Al4N3P in P-43m, #215, at p = 16 GPa
functional: PET-OMat-S (machine-learned potential)
direction-averaged lattice contribution to the thermal conductivity at 300 K: 66.34 W/(m K)
orientation-averaged phonon thermal conductivity at 300 K for isotopically pure material: 66.37 W/(m K)

ordered MgS0.25Se0.75 in Pm-3m, #221, at p = 6 GPa
functional: PET-OMAD-S (machine-learned potential)
direction-averaged lattice contribution to the thermal conductivity at 300 K: 15.63 W/(m K)
orientation-averaged phonon thermal conductivity at 300 K for isotopically pure material: 16.20 W/(m K)

cubic diamond (C), [110], [001] shear strain component = +4.5%
functional: PET-OMAD-S (machine-learned potential)
direction-averaged lattice contribution to the thermal conductivity at 300 K: 1981 W/(m K)
orientation-averaged phonon thermal conductivity at 300 K for isotopically pure material: 2640 W/(m K)
measured: unstrained C (diamond, Fd-3m): thermal conductivity = 19.5 W/(cm K) (300 K)

GaAlAs2 in P3m1, +0.5% biaxial strain in the (0001) plane
functional: PET-MAD-S 1.6 (machine-learned potential)
direction-averaged lattice contribution to the thermal conductivity at 300 K: 41.43 W/(m K)
in-plane (⊥ c) lattice thermal conductivity at 300 K: 44.43 W/(m K)
κph ∥ c at 300 K: 35.44 W/(m K)
orientation-averaged phonon thermal conductivity at 300 K for isotopically pure material: 42.29 W/(m K)
measured: unstrained Al0.5Ga0.5As (alloy, F-43m): thermal conductivity = 11 W/(m K) (alloy)

ordered Ga0.75Al0.25P0.25As0.75 in Pmm2, #25
functional: PET-OMAD-S (machine-learned potential)
direction-averaged lattice contribution to the thermal conductivity at 300 K: 21.63 W/(m K)
orientation-averaged phonon thermal conductivity at 300 K for isotopically pure material: 21.90 W/(m K)

Sc2InN3 in P-3m1, #164, at p = 4 GPa
functional: PET-MAD-S 1.6+D3(BJ) (machine-learned potential)
direction-averaged lattice contribution to the thermal conductivity at 300 K: 18.97 W/(m K)
in-plane (⊥ c) lattice thermal conductivity at 300 K: 20.31 W/(m K)
κph ∥ c at 300 K: 16.28 W/(m K)
orientation-averaged phonon thermal conductivity at 300 K for isotopically pure material: 18.99 W/(m K)

ferroelectric LiNbO3
functional: PET-OMAD-S (machine-learned potential)
direction-averaged lattice contribution to the thermal conductivity at 300 K: 4.238 W/(m K)
in-plane (⊥ c) lattice thermal conductivity at 300 K: 3.673 W/(m K)
κph ∥ c at 300 K: 5.369 W/(m K)
orientation-averaged phonon thermal conductivity at 300 K for isotopically pure material: 4.246 W/(m K)
measured: thermal conductivity = 4.2 W/(m K) (300 K, may be up to 25% too high), thermal conductivity = 4.5 W/(m K) (single crystal, in the basal plane, 300 K), thermal conductivity = 4.4 W/(m K) (single crystal, along c, 300 K)

Ga3BAs4 in R3m, #160
functional: PET-OMat-S (machine-learned potential)
direction-averaged lattice contribution to the thermal conductivity at 300 K: 13.11 W/(m K)
in-plane (⊥ c) lattice thermal conductivity at 300 K: 13.53 W/(m K)
orientation-averaged phonon thermal conductivity at 300 K for isotopically pure material: 13.30 W/(m K)

TiSnO4 in I-4m2, #119
functional: PET-OMat-S+D3(BJ) (machine-learned potential)
direction-averaged lattice contribution to the thermal conductivity at 300 K: 6.601 W/(m K)
in-plane (⊥ c) lattice thermal conductivity at 300 K: 8.360 W/(m K)
κph ∥ c at 300 K: 3.083 W/(m K)
orientation-averaged phonon thermal conductivity at 300 K for isotopically pure material: 6.625 W/(m K)

Ga2AlAs3 in P63mc, #186
functional: PET-OMat-S (machine-learned potential)
direction-averaged lattice contribution to the thermal conductivity at 300 K: 26.01 W/(m K)
in-plane (⊥ c) lattice thermal conductivity at 300 K: 28.81 W/(m K)
κph ∥ c at 300 K: 20.40 W/(m K)
orientation-averaged phonon thermal conductivity at 300 K for isotopically pure material: 26.38 W/(m K)

diamond cubic Si in Fd-3m, #227
functional: r2SCAN
direction-averaged lattice contribution to the thermal conductivity at 300 K: 162.4 W/(m K)
orientation-averaged phonon thermal conductivity at 300 K for isotopically pure material: 172.5 W/(m K)
measured: thermal conductivity = 150 W/(m K) (bulk)

TiSiO4 in Cmmm, +1.5% shear strain between [010] and [001]
functional: PET-MAD-S 1.6 (machine-learned potential)
direction-averaged lattice contribution to the thermal conductivity at 300 K: 22.88 W/(m K)
orientation-averaged phonon thermal conductivity at 300 K for isotopically pure material: 23.06 W/(m K)